Simulation summary

Formula & Symmetry & System & Functional & Remark & Result \\
\hline
vapor-phase conversion of CuCl and AlH(CH3)2 into CuH and Al(CH3)2Cl by exchange of ligands & - & - & PBE0-D3(BJ)//ωB97X-D3(BJ) & not checked against measurements & enthalpy of reaction at 298 K -54.6 kJ/mol \\
reactant complex (RC) for the ligand-exchange reaction SiBr4 + AlCl3 → SiBr3Cl + AlBrCl2 in the gas phase & - & calculated as a singlet & ωB97X-D3(BJ) & - & distance between the Si and Br atoms whose bond is broken in the reaction 2.25 Å; Mayer bond order of the Si–Br bond broken in the reaction 1.01; distance between the Al and Cl atoms whose bond is broken in the reaction 2.09 Å; Mayer bond order of the Al–Cl bond broken in the reaction 1.18; Si-Cl internuclear distance for the bond formed in going from reactants to products 3.82 Å; MBO(Si–Cl) for the bond formed during the reaction 0.02 \\
AlN(10-10) surface with one terminal Al-F bond per top-layer Al and one terminal N-H bond per top-layer N & - & etch step *NH + HCl(g) → Cl (on 1 H) + *NH-H (HCl splitting its H-Cl bond), in-plane cell area of 0.93 nm² & HSE06-D3(BJ)//r2SCAN+rVV10 & - & calculated Eg of the thin slab before reaction, surface states included 6.05 eV; E_HOMO (slab, before reaction, vs. vacuum) -9.18 eV; position of the slab's lowest empty level prior to reaction, with the vacuum level set to zero -3.14 eV \\
Si3N4 & - & primary knock-on nitrogen atom, β-phase Si3N4, 56.3 eV primary knock-on atom from a site off the C3 axes, 3-fold coordinated by Si, 182-atom simulation cell at 0 K, launched in the [-0.03 -0.1 0.13 1] direction, 60° from head-on with a bonded neighbour, aimed to miss the Si atom 3.4 Å ahead by 0.3 Å, one run & r2SCAN molecular dynamics & - & kinetic energy of the primary knock-on atom at 293.67 fs 0.15 eV \\
wurtzite AlN co-doped with Be on 2.08% of cation sites and O on 2.08% of anion sites & - & stress-free, Al47BeN47O SQS supercell, one configuration, monodomain & GGA-PBEsol & the same calculation in r2SCAN+rVV10 missed its lab check & piezo coefficient d33 6.0 pm/V; piezo coefficient d31 -2.5 pm/V; piezo coefficient d15 -2.9 pm/V; d33,f of a substrate-clamped film along the c axis 4.55 pm/V \\
reaction MoCp(CO)2* → MoCp(CO)* + CO* on Mo(321) & - & - & optB88-vdW//rev-vdW-DF2 & the same calculation in rev-vdW-DF2 missed its lab check; the saddle has no imaginary mode on a rigid slab & energy barrier for the surface reaction from the adsorbed initial state 0.20 eV \\
adsorbate-free (111) surface of CoSi2 whose outermost trilayer is Si-Co-Si & - & H2 adsorbed, supercell area of 1.10 nm² & RPBE//r2SCAN+rVV10 & not checked against measurements & ΔE_ads for the molecularly adsorbed state (negative = stable) 0.00 eV \\
RuCl3* dissociation to RuCl2* + Cl* at the (0001) surface of ruthenium & - & - & harmonic transition-state theory on rev-vdW-DF2 & this method missed its lab check on barriers; no saddle, as the path falls straight to the products & log10 kf(200 °C) in s⁻¹ 13.0; log10 kf(300 °C) in s⁻¹ 13.0; log10 kf(400 °C) in s⁻¹ 12.9; common logarithm of the rate constant of the back reaction in s⁻¹ per site, at 300 °C and unit coverages 6.1 \\
In-Ga-Zn oxide (amorphous, 1:1:4 metal atomic ratio) & - & O atom (of a hydroxyl; neighbours Zn at 2.00 Å (which has 4 O), In at 2.28 Å (5 O), In at 2.42 Å (3 O); H at 0.979 Å; 0.98 Å from the defect) at interstitial H (charge -1; as a hydroxyl; nearest metals Zn at 2.5 Å, Zn at 2.6 Å, In at 2.7 Å, In at 2.8 Å and Zn at 2.9 Å) & r²SCAN & not checked against measurements; a learned potential made the glass; it may ionize in a larger cell; metals trap two of the electrons, and in HSE06 such forms are almost never as stable as charge +1; without the cell's charged background, about 0.2 eV higher per unit of positive charge; with the core hole its sign may differ & initial-state ΔBE(O 1s) vs. the O mean in the defect-free film 1.16 eV; O 1s BE shift (initial state only, same atom, defective minus pristine) 0.82 eV \\
gas-phase ion-pair formation e⁻ + Ni(dmap) → Ni⁻ + dmap⁺ (rearranged) + e⁻ & - & dmap: 1-dimethylamino-2-propoxo & B2GP-PLYP-D3(BJ)//ωB97X-D3(BJ) & not checked against measurements; the double hybrid and the other functionals disagree; spin-contaminated; an electronic state is unsure & thermochemical threshold at 0 K 6.44 eV \\
CaNiGeH & #129 & crystal structure from r2SCAN & LAK + Boltzmann transport with a constant mean free path & the same calculation in r2SCAN missed its lab check; so anisotropic that a polycrystal's value can lie far from the mean & effective carrier density derived from the magnitude of the averaged Hall coefficient at 295 K 1.91 ×10²² cm⁻³; 295 K Hall mobility per nm of MFP 2.11 cm²/Vs \\
atomic F adsorbate on the Rh(111) slab & - & weakest-bound of 6 F_ads per cell (10.6 nm⁻²), lowest-energy site, the rest coadsorbed & rev-vdW-DF2 & - & Δr_max of the host atoms (due to all F in the cell) 0.05 Å; E_strain of the host lattice (whole cell, due to all F atoms) 0.13 eV \\
tetragonal (P42/nmc) ZrO2 with La on 6.25% of the cation sites and compensating vacancies on 1.56% of the O sites & - & clamped to the polar phase's (111) plane at -2% biaxial strain, in its own lowest orientation, one quasi-random Zr30La2O63 cell & r2SCAN+rVV10 & - & Born effective charge Z* of La (average) 4.29 e; Born effective charge Z* of Zr (average) 5.41 e; Born effective charge Z* of O (average) -2.71 e \\
amorphous InGaZnO4 of low density (5.24 g/cm³) & - & Zn atom (neighbours O at 1.84, 1.86 and 1.87 Å; nearest metal Ga at 3.04 Å; 2.29 Å from the defect) at an O vacancy (charge +2; the missing O was bonded to 1 In and 3 Zn; nearest metals In at 2.2 Å, Zn at 2.3 Å, Zn at 2.4 Å, Zn at 2.5 Å and Ga at 3.6 Å) & HSE06 ΔSCF on r2SCAN geometries & not checked against measurements; a learned potential made the glass; includes a lasting rearrangement of the glass; without the cell's charged background, about 0.2 eV higher per unit of positive charge & Zn 2p BE shift vs. mean Zn BE of the defect-free film 0.42 eV \\
α-cristobalite SiO2(101) surface with a single-silanol density of 4.9 nm⁻² & - & reaction O-Hf(C5H5)(NMe2)2* + O3 → O-Hf(C5H5)(NMe2)(NMeCH2-OOOH)* (oxidant's insertion; following O-H* + HfCp(NMe2)3 → O-Hf(C5H5)(NMe2)2* + HNMe2; the grafted Hf is bonded to one O of the surface), surface supercell of 1.63 nm² & transition-state theory on RPBE//r2SCAN+rVV10 & not checked against measurements; a barrierless path may exist; a higher saddle may lie on the way; a lower path may exist; one determinant describes ozone poorly & lg(r/s⁻¹) per free surface site, gas → TS, 1 Torr, 200 °C 4.0; lg(r/s⁻¹) per free surface site, gas → TS, 1 Torr, 300 °C 3.5; lg(r/s⁻¹) per free surface site, gas → TS, 1 Torr, 400 °C 3.1 \\
Si–Si bond rupture in aqueous medium with HF2⁻ as the etching species (silicon represented by the cluster SiH2(OH)–Si(SiH3)3) & - & 1 M etchant, 3 more waters treated explicitly, associative channel & LC-ωPBE-D3(BJ)/SMD//B3LYP-D4 & this method missed its lab check & Δ‡G at 25 °C (greatest increase from the reactants or any preceding local minimum) 53.1 kJ/mol; lg(k/s⁻¹) per bond from Eyring theory at 25 °C and c(etchant) = 1 mol/L 3.5 \\
Σ13 (320)[001] symmetric tilt grain boundary in fluorite NiSi2 & - & - & GGA-PBEsol & not checked against measurements & grain boundary formation energy 0.916 J/m^2 \\
clean GaAs(001)(2×4)-β2 & - & reaction As4(g) → As4* (adsorption of a growth species), surface supercell of 2.55 nm² & rev-vdW-DF2//r2SCAN+rVV10 & not checked against measurements & ΔE_ads (negative when energetically favorable) -0.85 eV \\
wurtzite GaN with Y on 50% of the cation sites & - & stress-free, one quasi-random Ga24Y24N48 cell & HSE & not checked against measurements & vL along c at constant D 6.14 km/s \\
amorphous Al2O3 with 7.2 OH/nm² & - & reaction OH* + PhCOOH → C7H5O2* + H2O (PhCOOH = benzoic acid), at a gas pressure of 10 Pa, in a 1.11 nm² simulation cell & transition-state theory on rev-vdW-DF2//r2SCAN+rVV10 & this method missed its lab check on sticking probabilities; a lower path may exist; an unconfirmed saddle; includes a surface proton's move; one patch of a glass that a learned potential made; the slab has a lower form; with estimated vibrations & activation energy for reaction out of the adsorbed state from the Arrhenius equation at 250 °C 0.48 eV; lg(k/s⁻¹) for the reaction starting from the adsorbed state, 250 °C 9.0 \\
gaseous GaF(OH) & - & name: fluoro(hydroxo)gallium & ωB97X-D3(BJ) & - & zero-point energy 0.405 eV \\
gaseous SF2Br & - & name: bromodifluorosulfur & ωB97M-V//ωB97X-D3(BJ) & - & IE_ad 7.98 eV \\
Zr4Al3 & #191 & crystal structure from r2SCAN & r2SCAN + Boltzmann transport with a constant mean free path & this method missed its lab check; may not be converged & effective carrier density derived from the magnitude of the averaged Hall coefficient at 295 K 2.07 ×10²² cm⁻³; 295 K Hall mobility per nm of MFP 1.75 cm²/Vs \\
gas-phase reaction WCl2(NMe2)4 → WCl2(NMe2)3 + NMe2 & - & - & ωB97M(2)//PBE0-D3(BJ) & not checked against measurements & reaction enthalpy for bond cleavage at 298 K 210.8 kJ/mol \\